We ran r2SCAN+rVV10 on a free-standing (101) film of 6 cation layers cut from rutile (P42/mnm) GeO2 (2×1 cell, with 6 H2O taken up on each face per 46 Å² cell) (remark: the same calculation in HSE06 missed its lab check; some molecules are loosely bound and turn easily; sensitive to the arrangement of H; the k-mesh can miss a band edge) and found that its ionisation energy (from the bulk band edge, mean of both faces) is 6.28 eV.
We ran optB88-vdW on rev-vdW-DF2 geometries on an ordered monolayer of the alcohol C12H26O (R-OH → RO* + ½ H2, R = dodecyl) on (100) face of bare copper (surface density 4.51 molecules per nm², 2 in each cell) (remark: this kind of calculation missed its lab check; such changes were mostly too negative; noisy by about 0.05 eV) and found that its change in work function on coating is -1.10 eV.
We ran DD-r2SCAN on B on C's site next to Mg on Si's site in 4H-SiC (space group P63mc) (on the quasi-cubic site of C and the quasi-cubic site of Si, net spin 2 μB at charge +1 and 1 μB at charge 0, in a metastable form at charge 0) (remark: one charge is never the lowest (negative U); such values missed their lab check) and found that its relaxation energy (charge +1, from the geometry of charge 0) is 0.39 eV, its Huang Rhys factor (charge +1, from the geometry of charge 0) is 6.9, its effective phonon energy (charge +1, along the +1/0 configuration coordinate) is 49 meV, its relaxation energy (charge 0, from the geometry of charge +1) is 0.36 eV, its Huang Rhys factor (charge 0, from the geometry of charge +1) is 6.5 and its effective phonon energy (charge 0, along the +1/0 configuration coordinate) is 48 meV.
We ran r²SCAN on a free-standing 1.34 nm thick (001) film of Cu3Al (space group Pmmn) (with the a axis shorter than b, 12 atomic layers, both faces Al/Cu-terminated and cut 0.77 Å above the next Cu layer, 300 K, current along [100], by projection on atomic spheres) and found that its share of the ballistic conductance (layer 1 from the top, Al/Cu) is 6.5 %, its share of the ballistic conductance (layer 2 from the top, Cu) is 10.1 %, its share of the ballistic conductance (layer 3 from the top, Cu) is 9.5 %, its share of the ballistic conductance (layer 4 from the top, Al/Cu) is 6.6 %, its share of the ballistic conductance (layer 5 from the top, Al/Cu) is 6.9 % and its share of the ballistic conductance (layer 6 from the top, Cu) is 10.3 %.
We ran rev-vdW-DF2 on atomic Ni adsorbed on Al-terminated Ni2Al3(10-11) (remark: a site beneath the surface is lower) and found that its net Bader charge on the adsorbate is -1.87 e, its work function change on adsorption (one adsorbate per 1.21 nm²) is 0.10 eV and its highest harmonic wavenumber of the adsorbate is 194 cm-1.
When an ordered monolayer of the sulfonic acid C18H38O3S (R-SO3H → RSO3* + H*, R = octadecyl, H* on a surface anion) on uncoated wurtzite-phase ZnO (101̄0) (surface density 2.98 molecules per nm², 1 in each cell) is calculated with optB88-vdW on rev-vdW-DF2 geometries (remark: this kind of calculation missed its lab check; such changes were mostly too negative), the change in work function on coating (the step in the vacuum level, with no band bending) is 0.03 eV.
When an O atom (of a hydroxyl; neighbours Ga at 1.96 Å (which has 5 O), Ga at 2.28 Å (5 O), In at 2.28 Å (6 O); H at 0.990 Å; 0.99 Å from the defect) at interstitial H (charge +1; as a hydroxyl; nearest metals Ga at 2.4 Å, In at 2.6 Å, Ga at 2.7 Å, In at 2.7 Å and Ga at 2.8 Å) in In-Ga-O in the amorphous phase (In:Ga at. ratio 2:1) is calculated with LAK ΔSCF on r2SCAN geometries (remark: a learned potential made the glass; without the cell's charged background, about 0.2 eV higher per unit of positive charge), the core-level O 1s binding-energy shift (relative to its element's mean in the defect-free film) is 2.08 eV.
When an O vacancy with added 2 H near the interface of Si4O5N2 on Si(001) (0.6 Å into the amorphous Si4O5N2 from interface 1) is calculated with r²SCAN (remark: one site in one model; shallow levels aren't counted), the stable charge across the gap of Si is 0.00 e.
We ran r2SCAN on HSE06 geometries on a pair made of Be incorporated on the Al sublattice and Sc incorporated on the Al sublattice in w-AlN (charge 0, spin 1/2, about C1 symmetry, nucleus: Al with 4 N at 1.87 to 1.90 Å, 1.88 Å from the atom with the most spin, the higher in isotropic coupling's size of 2 such) and found that its quadrupole coupling eQVzz/h of ²⁷Al is 4.79 MHz and its net spin on the atom (in its Voronoi cell) is -0.003 electrons.
When Rh incorporated on the In sublattice in zinc-blende InSb (space group F4̄3m) (using elemental reference phases for the atomic chemical potentials) is calculated with rev-vdW-DF2 with HSE06 band edges (remark: an unsure finite-size correction; not checked against measurements), the formation energy with Fermi level in mid gap is 1.03 eV and the most stable charge with Fermi level in mid gap is 0.00 e.
When Li-doped zincblende ZnO (8.33% cation substitution) with charge-compensating vacancies on 4.17% of the O sites (no applied stress, one SQS realization with cell contents Zn₄₄Li₄O₄₆) is calculated with HSE06 on r2SCAN+rVV10 geometries (remark: not checked against measurements), the highest filled level relative to the wurtzite phase's (aligned at the anions) is -0.01 eV and the lowest empty level relative to the wurtzite phase's (aligned at the anions) is -0.08 eV.
When HCOOH adsorbed on Ru(10-15) precovered with 1.2 chd per nm² (1.69 nm² cell, chd: 1,3-cyclohexadiene) is calculated with rev-vdW-DF2 (remark: this method missed its lab check on clean surfaces; an adsorbed state may be short-lived; the clean surface's cell may differ in width), the change in adsorption energy from the clean surface (positive if weaker) is 0.18 eV.
When a Te interstitial in zinc-blende CdTe (net magnetization 1 μB (q = +1), 0 μB (q = 0)) is calculated with HSE (remark: such values missed their lab check), the relaxation energy (charge +1, from the geometry of charge 0) is 0.25 eV, the Huang Rhys factor (charge +1, from the geometry of charge 0) is 55, the effective phonon energy (charge +1, along the +1/0 configuration coordinate) is 4 meV, the relaxation energy (charge 0, from the geometry of charge +1) is 0.29 eV, the Huang Rhys factor (charge 0, from the geometry of charge +1) is 34 and the effective phonon energy (charge 0, along the +1/0 configuration coordinate) is 8 meV.
When acid hydrolysis of the Ge–O bond in the GeO₂ cluster model Ge(OH)₃-OGe(OH)₃ by aqueous H₃O⁺ (6 additional explicit water molecules, 1 M etchant, associative mechanism) is calculated with r2SCAN-D4/SMD//B3LYP-D4 (remark: this method missed its lab check; probably too high, as the hydronium must stay beside the bond), the Gibbs energy of the reactant complex relative to the separated reactants (25 °C) is 7.0 kJ/mol, the Gibbs energy of the first transition state relative to the separated reactants (Ge-O forms, 25 °C) is 34.3 kJ/mol, the Gibbs energy of the first intermediate relative to the separated reactants (adduct, 25 °C) is 20.6 kJ/mol, the Gibbs energy of the second transition state relative to the separated reactants (H transfer, 25 °C) is 26.7 kJ/mol, the Gibbs energy of the second intermediate relative to the separated reactants (adduct, 25 °C) is 28.7 kJ/mol and the Gibbs energy of the third transition state relative to the separated reactants (H transfer, 25 °C) is 29.7 kJ/mol.
We ran r2SCAN on r2SCAN+rVV10 geometries on a surface Al atom (bonded to 5 O, and to Br of the adsorbate; 0.1 Å below the adsorbate-free surface's top heavy atom) beside reacted HBr (split into Br (on Al) and H (on O)) on bare (11̄02) surface of α-Al₂O₃ (adsorption density 0.82 nm⁻²) (remark: other products may be lower) and found that its Bader charge of Al (ground state) is 2.48 e and its Bader charge of Al (with the core hole, counting its charge) is 2.78 e.
When an O vacancy plus Cl close to the interface between orthorhombic-phase HfO₂(100) and amorphous SiO₂ (at a depth of 0.3 Å in orthorhombic HfO₂, measured from interface 1) is calculated with r²SCAN (remark: one site in one model; shallow levels aren't counted; the passivant doesn't stay bonded at the defect; includes a wider rearrangement of the stack; its depth differs with its charge), the stable charge with the Fermi level at the VBM of orthorhombic HfO2 is 3 e and the stable charge with the Fermi level at the CBM of orthorhombic HfO2 is -1 e.
We ran HSE06-D3(BJ) on r2SCAN+rVV10 geometries on a bilayer of PtSSe (Se-Pt-S from the bottom) on GaS midway between AbbA BaC and AbbA CbA stacking (atomic planes listed from the bottom, A/B/C for anions, layers strained to share one in-plane unit cell) (remark: not checked against measurements; sensitive to the layer spacing, which this method didn't relax) and found that its energy relative to AbbA BaC stacking is 20.96 meV per unit cell.
When the band of the Si-O stretch of OH bonded to Si (mixed with the bend of OH bonded to Si; motion of the slab's own bonds; 5 modes per cell) at the reacting site before the step O-H* + Ru(EtCp)(dmpd) → O-Ru(EtCp)* + Hdmpd (dmpd = 2,4-dimethylpentadienyl) on α-cristobalite SiO₂(101) with a single-silanol density of 4.9 nm⁻² (simulation cell of 1.6 nm²) is calculated with r2SCAN+rVV10, the mean length of the stretching bonds is 1.630 Å, the Cartesian force constant between the bond's two atoms (along the bond) is 26.4 eV/Å² and the share of the named motion in the band is 51 %.
When Cᵢ migration in Ta₄N₅ (space group I4/m) (on the way C takes a site of N and pushes that atom out, at the highest saddle for diffusion in three dimensions, C next to 2 N) is calculated with r²SCAN, the vibrational energy ħω of C in the fixed host (lower of two modes across the path) is 87 meV and the vibrational energy ħω of C in the fixed host (higher of two modes across the path) is 128 meV.
We ran r²SCAN on H diffusion along the coincidence interface of Rh(111) with N-terminated WC-type TaN(0001) (commensurate 16:13 interface supercell, rotated 13.9°, TaN strained 1.5%/1.5%) (remark: this method missed its lab check; an idealized interface) and found that its segregation energy from its most stable site in bulk Rh (negative if bound) is -0.19 eV.
We ran HSE06-D3(BJ)//r2SCAN+rVV10 with a ωB97M-V cluster correction on the etch step F2(g) → F (on the site's neighbour Si) + F (on the site's own Si), with the surface's Si-Si parted (the first reaction of F2 near the Si-Si back bond of (*Si)(*SiH)SiF2; once the site has reacted with 1 HF) on (110)-oriented silicon in which every top surface atom carries one H atom (in-plane cell area of 1.25 nm²) (remark: r2SCAN+rVV10 missed its lab check on barriers; another bond may react more easily; its electronic state is in doubt; the saddle may be that of another motion) and found that its activation barrier (from the adsorbed state) is 0.01 eV, its transition-state energy (relative to the separated reactants) is -0.07 eV, its reverse barrier is 7.60 eV and its overall barrier (largest rise from any state to a later one) is 0.01 eV.
We ran transition-state theory on RPBE//r2SCAN+rVV10 on the etch step Br2(g) → Br (on a further H) + Br (on the site's own Ge and its neighbour Ge), with the surface's Ge-Ge (the named bond) and Ge-H parted, which frees HBr (the first reaction of Br2 near the Ge-Ge dimer bond of (*Ge)2(*GeH)GeBr) on (2×1)-reconstructed Ge(100) surface with each dimer atom capped by a single H (in-plane cell area of 1.28 nm²) (remark: r2SCAN+rVV10 missed its lab check on barriers; another bond may react more easily) and found that its log10 of the rate of crossing the barrier in s⁻¹ (from the gas at 1 Torr, per free site, 25 °C) is -6.6, its log10 of the rate of crossing the barrier in s⁻¹ (from the gas at 1 Torr, per free site, 250 °C) is -2.8 and its log10 of the rate of crossing the barrier in s⁻¹ (from the gas at 1 Torr, per free site, 600 °C) is -0.6.
When Ge on Rh's site in RhAl (space group Pm-3m) is calculated with RPBE on r2SCAN geometries (remark: not checked against measurements), the solution energy (against bulk Ge and bulk Rh) is 3.56 eV.
We ran rev-vdW-DF2 on a bilayer of GaSe-type GaInS2 (S-In-Ga-S from the bottom) on GaSe in AbbA AbbA stacking (atomic planes listed from the bottom, A/B/C for anions, layers strained to share one in-plane unit cell) (remark: not checked against measurements) and found that its electrostatic potential step (vacuum above minus below) is 239.1 mV.
We ran HSE06-D3(BJ)//r2SCAN+rVV10 on the reaction N-GaMe2* + N2H4 → N-GaMe(NHNH2)* + CH4 (co-reactant's ligand exchange; following N-H* + GaMe3 → N-GaMe2* + CH4; the grafted Ga is bonded to one N and one NH2 of the surface) on β-Si3N4(0001) with 6.0 NH2 and 6.0 NH per nm² (1.50 nm² cell) and found that its calculated gap of the thin slab with its surface states (before the step) is 4.36 eV, its highest occupied level of the slab (before the step, relative to vacuum) is -5.21 eV, its lowest unoccupied level of the slab (before the step, relative to vacuum) is -0.85 eV, its calculated gap of the thin slab with its surface states (after the step, with any gaseous product gone) is 4.01 eV, its highest occupied level of the slab (after the step, with any gaseous product gone, relative to vacuum) is -4.84 eV and its lowest unoccupied level of the slab (after the step, with any gaseous product gone, relative to vacuum) is -0.83 eV.
When the reaction HCN* → CH* + N* on Si-terminated TaSi2(10-12) precovered with 7.9 Si per nm² (1.53 nm² cell) is calculated with rev-vdW-DF2 (remark: not checked against measurements; the surface itself rearranges), the reaction energy (each species adsorbed separately) is -0.84 eV.
When Ta₂Si (space group I4/mcm) is calculated with PBEsol on rescaled r2SCAN geometries (remark: not checked against measurements), the bulk ballistic conductance per area at 300 K (along [100]) is 0.395 ×10¹⁵ S/m².
We ran r2SCAN ΔSCF on an In atom (neighbours O at 2.01, 2.07, 2.13, 2.15 and 2.30 Å; nearest metal Ga at 3.03 Å; 2.38 Å from the defect) at an O vacancy (charge +2; the missing O was bonded to 3 In and 1 Ga; nearest metals In at 2.4 Å, In at 2.5 Å, Ga at 2.7 Å, In at 2.7 Å and Ga at 3.2 Å) in In-Ga-O in the amorphous phase (In:Ga at. ratio 1:1) (remark: not checked against measurements; a learned potential made the glass; the structure isn't a minimum in HSE06; without the cell's charged background, about 0.2 eV higher per unit of positive charge) and found that its core-level In 3d binding-energy shift (relative to its element's mean in the defect-free film) is 0.19 eV.
When a shorted capacitor of polar (Pca21) Hf0.5Zr0.5O2 (001) between W(110) electrodes (8 cation planes thick, ordered alloy, bcc W strained to fit the film, abrupt single-domain model, polarization counted from cubic fluorite, with 1/2 F added for each outermost cation at its top interface) is calculated with PBEsol on r2SCAN+rVV10 geometries (remark: not checked against measurements; such voltages were far off in lab checks, mostly with the wrong sign), the built-in voltage (top electron barrier minus bottom, at zero displacement field) is -0.04 V.
When NiSi (space group Pnma) (MnP prototype, b < a < c setting, uniaxial deformation normal to the (001) plane, in-plane lattice fixed) is calculated with GGA-PBEsol (remark: the structure may change to another form before the highest stress; not well converged with the k-mesh, so an early peak may not be real; past the first instability in r2SCAN), the true tensile stress (at 18% tensile strain) is 21.9 GPa, the true tensile stress (at 19.5% tensile strain) is 21.6 GPa, the true tensile stress (at 21% tensile strain) is 21.7 GPa, the true tensile stress (at 21.8% tensile strain) is 21.8 GPa, the true tensile stress (at 22.5% tensile strain) is 21.7 GPa and the true tensile stress (at 22.9% tensile strain) is 22.1 GPa.
When an O atom (bonded to 3 In and 1 Zn; 3.48 Å from the defect) at an O vacancy with one H 2.3 Å away (charge -1; as H on metal; the missing O was bonded to 2 In and 1 Ga; the metals nearest to the vacant site are Ga at 1.4 Å, In at 1.8 Å, In at 2.2 Å, Ga at 3.3 Å and Zn at 3.5 Å) in InGaZnO₄ quenched into the amorphous state at 3 K ps⁻¹ is calculated with LAK on r2SCAN geometries (remark: such values missed their lab check; a learned potential made the glass; metals trap two of the electrons, and in HSE06 such forms are almost never as stable as charge +1), the quadrupole coupling C_Q of ¹⁷O is -2.28 MHz.
We ran r2SCAN+rVV10//rev-vdW-DF2 on atomic H adsorbed on Rh(211) precovered with 5.6 C per nm² (1.07 nm² cell) (remark: the same calculation in rev-vdW-DF2 missed its lab check on clean surfaces; the layer rearranges into a lower form than its reference; the slab's lower magnetic state isn't used) and found that its formation energy (against H2(g)) is -0.65 eV and its change in adsorption energy from the clean surface (positive if weaker) is 0.03 eV.